Task: estimate the optB88-vdW on rev-vdW-DF2 geometries result for an ordered monolayer of the aminosilane C22H49NSi (O-H* + R-SiMe2(NMe2) → O-SiMe2R* + HNMe2, R = octadecyl) on hydroxylated α-Al2O3(0001) (15.3 bridging OH/nm²) (3.41 × 10¹⁴ molecules/cm², 2 per cell) (remark: this kind of calculation missed its lab check; such changes were mostly too negative).
Answer: work function shift ΔΦ on coating (vacuum-level step, excluding band bending) 0.52 eV

Q: What does optB88-vdW on rev-vdW-DF2 geometries give for an ordered monolayer of the thiol C18H38S (R-SH → RS* + ½ H2, R = octadecyl) on Mo(110) (clean surface) (3.58 × 10¹⁴ molecules/cm², 1 per cell) (remark: this kind of calculation missed its lab check; such changes were mostly too negative; noisy by about 0.05 eV)?
A: The ΔΦ is -1.58 eV.